PBE run on BaLaMn2Sb4 [I4mm, #107] finished: cell parameter a = 4.436 Å, c-axis lattice parameter = 22.97 Å, density = 6.416 g cm⁻³, mean distance to the closest neighbouring atom = 3.011 Å, shortest Ba–X distance (X in the first shell) = 3.556 Å, maximum distance from Ba to its first-shell neighbors = 4.436 Å
PBEsol run on PdIn [Pm-3m, #221], uniaxially strained by -1.5% along [001], zero transverse strain finished: mean distance to the closest neighbouring atom = 2.800 Å, shortest Pd–X distance (X in the first shell) = 2.800 Å, maximum distance from Pd to its first-shell neighbors = 2.800 Å
PBEsol run on SrBaRhO4 [I4mm, #107], under biaxial strain of +2.4% in the (001) plane (remark: doubtful) finished: mean density of states in a window of roughly ±0.2 eV centred on EF = 0.692 states/eV per atom, DOS spin polarization near EF = -30.96 %, max. atomic spin moment ms = 0.441 μ_B
SevenNet-l3i5 (machine-learned potential) run on AuCuPtSn [F-43m] finished: volume per atom = 17 Å³ per atom